| compound | space group | functional | result | experiment |
|---|---|---|---|---|
| MoNi2 | I4/mmm | WC | calculated band gap E$_{g}$ 0.00 eV | - |
| 3C-silicon carbide | F-43m, cubic | DFT (PBEsol) | lattice parameter along the a axis 4.356 Å; density 3.222 g/cm3; average nearest-neighbor distance 1.886 Å; smallest first-neighbour distance of carbon 1.886 Å; distance from carbon to the furthest atom in its first coordination sphere 1.886 Å | a = 4.359 Å (β (fcc)), density = 3.2 g/cm³ (cubic, 298 K) |